Computed values

| formula | system | method | remark | result |
|---|---|---|---|---|
| gaseous HCOOH | name: formic acid | G0W0@ωB97X-D3(BJ)//ωB97X-D3(BJ) | not checked against measurements | E_B of occupied level 7 (numbered from the HOMO, degenerate levels grouped) 22.5 eV; E_B of occupied level 8 (numbered from the HOMO, degenerate levels grouped) 32.3 eV; E_B of occupied level 9 (numbered from the HOMO, degenerate levels grouped) 34.8 eV |
| gaseous Co(SiH3)(CO)3 | name: tricarbonyl(silyl)cobalt | G0W0@ωB97X-D3(BJ)//ωB97X-D3(BJ) | not checked against measurements | E_B of occupied level 7 (numbered from the HOMO, degenerate levels grouped) 14.9 eV; E_B of occupied level 8 (numbered from the HOMO, degenerate levels grouped) 15.0 eV; E_B of occupied level 9 (numbered from the HOMO, degenerate levels grouped) 15.7 eV; E_B of occupied level 10 (numbered from the HOMO, degenerate levels grouped) 15.8 eV; E_B of occupied level 11 (numbered from the HOMO, degenerate levels grouped) 16.3 eV; E_B of occupied level 12 (numbered from the HOMO, degenerate levels grouped) 18.3 eV |
| gaseous MoCpMe2 | name: (cyclopentadienyl)dimethylmolybdenum | G0W0@ωB97X-D3(BJ)//ωB97X-D3(BJ) | not checked against measurements; a ground state's spin is unsure | E_B of occupied level 7 (numbered from the HOMO, degenerate levels grouped) 9.7 eV; E_B of occupied level 8 (numbered from the HOMO, degenerate levels grouped) 9.8 eV; E_B of occupied level 9 (numbered from the HOMO, degenerate levels grouped) 10.1 eV; E_B of occupied level 10 (numbered from the HOMO, degenerate levels grouped) 10.6 eV; E_B of occupied level 11 (numbered from the HOMO, degenerate levels grouped) 12.6 eV; E_B of occupied level 12 (numbered from the HOMO, degenerate levels grouped) 13.0 eV |
| gaseous Pt(CO)2(thf) | name: dicarbonyl(tetrahydrofuran)platinum | G0W0@ωB97X-D3(BJ)//ωB97X-D3(BJ) | not checked against measurements | E_B of occupied level 7 (numbered from the HOMO, degenerate levels grouped) 12.6 eV; E_B of occupied level 8 (numbered from the HOMO, degenerate levels grouped) 13.0 eV; E_B of occupied level 9 (numbered from the HOMO, degenerate levels grouped) 13.2 eV; E_B of occupied level 10 (numbered from the HOMO, degenerate levels grouped) 14.6 eV; E_B of occupied level 11 (numbered from the HOMO, degenerate levels grouped) 14.9 eV; E_B of occupied level 12 (numbered from the HOMO, degenerate levels grouped) 15.1 eV |
| gaseous BMe2(OSiH3) | name: dimethyl(siloxy)borane | G0W0@ωB97X-D3(BJ)//ωB97X-D3(BJ) | - | E_B of occupied level 7 (numbered from the HOMO, degenerate levels grouped) 14.9 eV; E_B of occupied level 8 (numbered from the HOMO, degenerate levels grouped) 14.9 eV; E_B of occupied level 9 (numbered from the HOMO, degenerate levels grouped) 14.9 eV; E_B of occupied level 10 (numbered from the HOMO, degenerate levels grouped) 16.4 eV; E_B of occupied level 11 (numbered from the HOMO, degenerate levels grouped) 19.2 eV |
| gaseous HfCl3(OiPr) | name: trichloro(isopropoxo)hafnium | G0W0@ωB97X-D3(BJ)//ωB97X-D3(BJ) | not checked against measurements | E_B of occupied level 7 (numbered from the HOMO, degenerate levels grouped) 13.6 eV; E_B of occupied level 8 (numbered from the HOMO, degenerate levels grouped) 13.6 eV; E_B of occupied level 9 (numbered from the HOMO, degenerate levels grouped) 14.3 eV; E_B of occupied level 10 (numbered from the HOMO, degenerate levels grouped) 14.4 eV; E_B of occupied level 11 (numbered from the HOMO, degenerate levels grouped) 15.5 eV; E_B of occupied level 12 (numbered from the HOMO, degenerate levels grouped) 16.2 eV |
| gaseous ZrCl(NH2)3 | name: triamidochlorozirconium | G0W0@ωB97X-D3(BJ)//ωB97X-D3(BJ) | not checked against measurements | E_B of occupied level 7 (numbered from the HOMO, degenerate levels grouped) 23.5 eV; E_B of occupied level 8 (numbered from the HOMO, degenerate levels grouped) 25.8 eV; E_B of occupied level 9 (numbered from the HOMO, degenerate levels grouped) 37.0 eV |
| gaseous CH2CN | name: cyanomethyl radical | G0W0@ωB97X-D3(BJ)//ωB97X-D3(BJ) | not checked against measurements | E_B of occupied level 7 (numbered from the HOMO, degenerate levels grouped) 17.0 eV; E_B of occupied level 8 (numbered from the HOMO, degenerate levels grouped) 18.2 eV; E_B of occupied level 9 (numbered from the HOMO, degenerate levels grouped) 24.4 eV; E_B of occupied level 10 (numbered from the HOMO, degenerate levels grouped) 25.3 eV; E_B of occupied level 11 (numbered from the HOMO, degenerate levels grouped) 28.7 eV |